DFT results

| Formula | Space group | System | Method | Remark | Result |
|---|---|---|---|---|---|
| CoSi | P213 | free-standing 0.76 nm thick (111) film, 12 atomic layers, unlike faces with the top one Co-terminated and cut 0.71 Å above the next Si layer, with 3 Cl atoms/nm² adsorbed in an ordered layer on the top face, 300 K, current along [10-1] | r2SCAN | not checked against measurements; magnetic here, unlike the bulk, perhaps spuriously; functionals differ widely on its moments | width-normalized ballistic conductance 1.66 G₀/nm; conductance per unit cross-section in the ballistic limit 0.170 ×10¹⁵ S/m²; ballistic conductance per area normalized to the bulk value 2.58; conductivity normalised by its bulk value at the same constant τ 3.47; percentage of ballistic conductance carried by majority-spin electrons 98 %; ballistic conductance normalized to the clean-film value in the same crystallographic direction 0.927 |
| trigonal Al3 Pd2 | P-3m1 | suspended (11-20)-oriented film, 1.05 nm in thickness,, 5-monolayer film, J ∥ [0001], 300 K | PBEsol on rescaled r2SCAN geometries | not checked against measurements | width-normalized ballistic conductance 6.36 G₀/nm; conductance per unit cross-section in the ballistic limit 0.468 ×10¹⁵ S/m²; ballistic conductance per area normalized to the bulk value 1.02; conductivity normalised by its bulk value at the same constant τ 0.794 |
| cubic PtAl<sub>2</sub> (platinum dialuminide) | Fm-3m | suspended (100)-oriented film, 1.08 nm in thickness,, 7-atomic-layer slab, Al termination on both surfaces, 300 K, current ∥ [011] | r2SCAN | not checked against measurements | width-normalized ballistic conductance 9.90 G₀/nm; conductance per unit cross-section in the ballistic limit 0.709 ×10¹⁵ S/m²; ballistic conductance per area normalized to the bulk value 0.796; conductivity normalised by its bulk value at the same constant τ 0.647 |
| tetragonal Al3 Hf1 | I4/mmm | suspended (101)-oriented film, 1.88 nm in thickness,, D0₂₂ structure, 21 atomic layers, Al-terminated on both faces with the cut 0.90 Å above the next Al layer, 300 K, current along [010] | PBEsol on rescaled r2SCAN geometries | not checked against measurements; partly reconstructed from the ideal cut | width-normalised ballistic conductance for a chemical potential shift of -0.2 eV 11.0 G₀/nm; width-normalised ballistic conductance for a chemical potential shift of -0.1 eV 10.5 G₀/nm; width-normalised ballistic conductance for a chemical potential shift of +0.1 eV 9.08 G₀/nm; width-normalised ballistic conductance for a chemical potential shift of +0.2 eV 8.67 G₀/nm |
| hexagonal MoP (molybdenum monophosphide) | P-6m2 | suspended (0001)-oriented film, 3.02 nm in thickness,, 19 atomic planes, Mo termination on each side, ordered H adsorption on the top surface at 5.5 atoms nm⁻², [1-100] transport at 300 K | r2SCAN | not checked against measurements | width-normalised ballistic conductance for a chemical potential shift of -0.2 eV 21.9 G₀/nm; width-normalised ballistic conductance for a chemical potential shift of -0.1 eV 21.8 G₀/nm; width-normalised ballistic conductance for a chemical potential shift of +0.1 eV 21.0 G₀/nm; width-normalised ballistic conductance for a chemical potential shift of +0.2 eV 20.7 G₀/nm |
| Pt2Al3 | P-3m1 | free-standing 0.44 nm thick (10-10) film, 4 atomic layers, both faces Al-terminated, 300 K, current along [0001] | PBEsol on rescaled r2SCAN geometries | not checked against measurements; very sensitive to the Fermi level | width-normalised ballistic conductance for a chemical potential shift of -0.2 eV 0.701 G₀/nm; width-normalised ballistic conductance for a chemical potential shift of -0.1 eV 0.506 G₀/nm; width-normalised ballistic conductance for a chemical potential shift of +0.1 eV 0.897 G₀/nm; width-normalised ballistic conductance for a chemical potential shift of +0.2 eV 0.918 G₀/nm |
| trigonal Al3 Cu2 | P-3m1 | suspended (0001)-oriented film, 2 nm in thickness,, [11-20] transport at 300 K, 20 atomic layers, two Al-terminated surfaces with an as-cut outer Al–Cu interlayer distance of 0.95 Å | PBEsol on rescaled r2SCAN geometries | not checked against measurements; run without spin, though it may be magnetic | width-normalized ballistic conductance 15.8 G₀/nm; conductance per unit cross-section in the ballistic limit 0.614 ×10¹⁵ S/m²; ballistic conductance per area normalized to the bulk value 1.06; conductivity normalised by its bulk value at the same constant τ 0.888 |
| ZrSi2 | Cmcm | free-standing 0.99 nm thick (010) film, 6 atomic layers, both faces Si-terminated and cut 2.14 Å above the next Zr layer, 300 K, current along [100] | PBEsol on rescaled r2SCAN geometries | not checked against measurements | width-normalised ballistic conductance for a chemical potential shift of -0.2 eV 11.5 G₀/nm; width-normalised ballistic conductance for a chemical potential shift of -0.1 eV 11.6 G₀/nm; width-normalised ballistic conductance for a chemical potential shift of +0.1 eV 10.2 G₀/nm; width-normalised ballistic conductance for a chemical potential shift of +0.2 eV 8.62 G₀/nm |
| orthorhombic PdSi (palladium monosilicide) | Pnma | suspended (010)-oriented film, 1.21 nm in thickness,, 7-monolayer film, J ∥ [001], 300 K | RPBE on rescaled r2SCAN geometries | not checked against measurements | width-normalized ballistic conductance 5.69 G₀/nm; conductance per unit cross-section in the ballistic limit 0.361 ×10¹⁵ S/m²; ballistic conductance per area normalized to the bulk value 0.817; conductivity normalised by its bulk value at the same constant τ 0.512 |
| cubic Al2 Sc1 | Fd-3m | suspended (100)-oriented film, 0.69 nm in thickness,, N = 7 layers, Al-terminated both sides, T = 300 K, current along the better-conducting in-plane <110> axis | r2SCAN | not checked against measurements; the relaxation wasn't fully converged; magnetic here, unlike the bulk, perhaps spuriously; functionals differ widely on its moments | width-normalized ballistic conductance 3.30 G₀/nm; conductance per unit cross-section in the ballistic limit 0.369 ×10¹⁵ S/m²; ballistic conductance per area normalized to the bulk value 0.678; conductivity normalised by its bulk value at the same constant τ 0.524; percentage of ballistic conductance carried by majority-spin electrons 49 % |
| tetragonal Al3 Os2 | I4/mmm | suspended (001)-oriented film, 0.71 nm in thickness,, [110] transport at 300 K, 5 atomic layers, two Al-terminated surfaces with an as-cut outer Al–Os interlayer distance of 1.26 Å | r2SCAN | not checked against measurements | width-normalised ballistic conductance for a chemical potential shift of -0.2 eV 5.70 G₀/nm; width-normalised ballistic conductance for a chemical potential shift of -0.1 eV 4.86 G₀/nm; width-normalised ballistic conductance for a chemical potential shift of +0.1 eV 3.99 G₀/nm; width-normalised ballistic conductance for a chemical potential shift of +0.2 eV 3.78 G₀/nm |
| tetragonal CuAl<sub>2</sub> (copper dialuminide) | I4/mcm | suspended (100)-oriented film, 0.8 nm in thickness,, ordered oxygen adsorption at 3.5 atoms/nm² on the upper face of a slab of 8 atomic planes, each side ending in Al initially 1.09 Å from the Al plane beneath, conduction along [010] at 300 K | RPBE on rescaled r2SCAN geometries | not checked against measurements; partly reconstructed from the ideal cut | width-normalised ballistic conductance for a chemical potential shift of -0.2 eV 5.80 G₀/nm; width-normalised ballistic conductance for a chemical potential shift of -0.1 eV 5.32 G₀/nm; width-normalised ballistic conductance for a chemical potential shift of +0.1 eV 5.64 G₀/nm; width-normalised ballistic conductance for a chemical potential shift of +0.2 eV 5.55 G₀/nm |